rhombohedral TlTbSe₂ (space group R3̄m, No. 166) was studied in r2SCAN and r2SCAN+rVV10, where its ion-clamped dielectric constant equals 7.48, its ionic contribution to the dielectric constant equals 13.5, its refractive index (RI) equals 2.73, its linear birefringence equals 0.114, its normal-incidence reflectance below the band gap equals 0.216 and its electronic polarizability equals 18.7 Å³ per formula unit.
Within HSE06, KB3H8 (space group Cmcm) is found to have an ion-clamped dielectric constant of 2.50, a refractive index (RI) of 1.58, a linear birefringence of 0.081, a normal-incidence reflectance below the band gap of 0.051 and an electronic polarizability of 9.24 Å³ per formula unit.
monoclinic CaLaO₂(O₂) (space group Cm, No. 8) was studied in HSE06, where its ion-clamped dielectric constant equals 3.48, its refractive index (RI) equals 1.87, its linear birefringence equals 0.116, its normal-incidence reflectance below the band gap equals 0.091 and its electronic polarizability equals 9.98 Å³ per formula unit.
AgZrF6 (space group P-1) was studied in r2SCAN and HSE06, where its ion-clamped dielectric constant equals 2.43, its ionic contribution to the dielectric constant equals 6.37, its refractive index (RI) equals 1.56, its linear birefringence equals 0.140, its normal-incidence reflectance below the band gap equals 0.048 and its electronic polarizability equals 9.55 Å³ per formula unit.